DFT results

Calculations on Cs6CaF8 (space group R-3) with r²SCAN yield a m$_{e}$* (∥ ab) of 0.59 m_e and an electron mass parallel to the c-axis of 0.67 m_e.

With r²SCAN, we obtain for NbSbO$_{4}$ (space group P$\bar{1}$, no. 2) an electron effective mass at 6° from the normal to the bc plane of 1.4 m_e, an effective mass of electrons at an angle of 6° to the crystallographic b axis of 9.3 m_e and an out-of-plane (⊥ ab) electron effective mass m* of 38 m_e.

Calculations on LiCu$_{2}$AsS$_{4}$ (space group I$\bar{4}$2m, no. 121) with r²SCAN yield a m$_{e}$* (∥ ab) of 0.85 m_e and an electron mass parallel to the c-axis of 5.8 m_e.

With r²SCAN, we obtain for KNaCeF6 (space group P-3) a m$_{e}$* (∥ ab) of 36 m_e.

With r2SCAN+rVV10, we obtain for InSbS (space group Cm, no. 8) an effective mass of electrons along the crystallographic b axis of 0.17 m_e, an electron effective mass at 8° from the normal to the bc plane of 0.21 m_e and an effective mass of electrons at an angle of 8° to the crystallographic c axis of 0.55 m_e.

With r2SCAN+rVV10, we obtain for Ag$_{3}$CuCl$_{8}$ (space group C2/m, no. 12) an effective mass of electrons along the crystallographic b axis of 1.8 m_e and an electron mass parallel to the c-axis of 4.1 m_e.

Calculations on ZnO (space group R3m) with r²SCAN yield a m$_{e}$* (∥ ab) of 0.20 m_e and an electron mass parallel to the c-axis of 0.20 m_e. As measured, ZnO (P63mc) has an electron mass of 0.28 m_e (single crystal, in the basal plane, bare mass, magnetic field parallel to c, cyclotron resonance). As measured, ZnO (wurtzite, P63mc) has an electron mass of 0.28 m_e (along c, 300 K).

With r²SCAN, we obtain for Ba5Ga6O14 (space group Cmc21) an electron effective mass along [100] of 0.33 m_e, an effective mass of electrons along the crystallographic b axis of 0.38 m_e and an electron mass parallel to the c-axis of 0.49 m_e.

With r2SCAN+U, we obtain for YCo$_{3}$O$_{6}$ (space group C2/m, no. 12) an effective electron mass at 10° to the a direction of 1.1 m_e, an effective mass of electrons along the crystallographic b axis of 1.3 m_e and an effective electron mass at 10° to the ab-plane normal of 1.8 m_e.

Calculations on Ba$_{4}$RhNBr$_{2}$ (space group P2/m, no. 10) with r2SCAN+rVV10 yield an electron m* at 2° relative to [101] of 0.35 m_e, an effective mass of electrons along the crystallographic b axis of 0.47 m_e and an electron m* at 8° relative to [10$\bar{1}$] of 2.2 m_e.

Calculations on Rb2Rh3S4 (space group Fmmm) with r²SCAN yield an electron effective mass along [100] of 2.1 m_e and an effective mass of electrons along the crystallographic b axis of 3.8 m_e.

With r2SCAN+rVV10, we obtain for AgAlSiSe4 (space group I-4) a m$_{e}$* (∥ ab) of 0.21 m_e and an electron mass parallel to the c-axis of 0.56 m_e.

Calculations on Pr2OCl3 (space group C2/m) with r2SCAN+rVV10 yield an electron m* at 18° relative to [10$\bar{1}$] of 2.7 m_e, an effective mass of electrons along the crystallographic b axis of 3.3 m_e and an electron m* at 6° relative to [101] of 4.4 m_e.

With r2SCAN+rVV10, we obtain for C$_{15}$H$_{8}$FNO$_{2}$ (space group P$\bar{1}$, no. 2) an effective mass of electrons at an angle of 17° to the crystallographic b axis of 2.2 m_e, an electron effective mass at 16° from the normal to the bc plane of 5.2 m_e and an effective electron mass at 10° to the ab-plane normal of 17 m_e.

Calculations on Tl$_{3}$YPu$_{2}$Te$_{6}$ (space group C2/m, no. 12) with r2SCAN+rVV10 yield an electron effective mass along [100] of 6.3 m_e, an out-of-plane (⊥ ab) electron effective mass m* of 22 m_e and an effective mass of electrons along the crystallographic b axis of 24 m_e.

Calculations on C$_{12}$H$_{28}$N$_{12}$O$_{2}$ (space group P$\bar{1}$, no. 2) with r2SCAN+rVV10 yield an effective electron mass at 2° to the a direction of 7.9 m_e.

Calculations on Pr$_{2}$(C$_{2}$O$_{4}$)(HPO$_{3}$)$_{2}$·4H$_{2}$O (space group P$\bar{1}$, no. 2) with r²SCAN yield an electron effective mass along [011] of 8.4 m_e and an electron effective mass at 3° from the normal to the bc plane of 49 m_e.

With r²SCAN, we obtain for NaCuAsO$_{4}$ (space group P2$_{1}$/c, no. 14) an effective mass of electrons along the crystallographic b axis of 15 m_e, an effective electron mass at 4° to the ab-plane normal of 16 m_e and an effective electron mass at 4° to the a direction of 41 m_e.

With r2SCAN+rVV10, we obtain for CaSbCl$_{6}$ (space group C2/m, no. 12) an effective electron mass at 15° to the ab-plane normal of 5.0 m_e, an effective electron mass at 15° to the a direction of 7.3 m_e and an effective mass of electrons along the crystallographic b axis of 9.5 m_e.

With r2SCAN+U, we obtain for BaDyFe4O7 (space group P21) an effective mass of electrons along the crystallographic b axis of 9.8 m_e and an electron m* at 14° relative to [10$\bar{1}$] of 38 m_e.

With r2SCAN+U, we obtain for Bi$_{5}$Fe$_{2}$O$_{12}$ (space group C2/m, no. 12) an effective electron mass at 2° to the a direction of 2.4 m_e, an effective mass of electrons along the crystallographic b axis of 3.6 m_e and an effective electron mass at 2° to the ab-plane normal of 32 m_e.

With r2SCAN+rVV10, we obtain for C$_{8}$H$_{24}$N$_{6}$NiO$_{4}$ (space group P$\bar{1}$, no. 2) an effective electron mass at 20° to the a direction of 9.5 m_e, an electron m* at 8° relative to [1$\bar{1}$$\bar{1}$] of 38 m_e and a m$_{e}$* at 22° from the (010) plane normal of 48 m_e.

Calculations on C$_{9}$H$_{7}$BrN$_{2}$O$_{4}$ (space group P2$_{1}$, no. 4) with r2SCAN+rVV10 yield an effective mass of electrons along the crystallographic b axis of 9.7 m_e.

With r²SCAN, we obtain for RbBeMnS$_{3}$ (space group Cmcm, no. 63) an electron effective mass along [100] of 0.47 m_e, an effective mass of electrons along the crystallographic b axis of 15 m_e and an electron mass parallel to the c-axis of 42 m_e.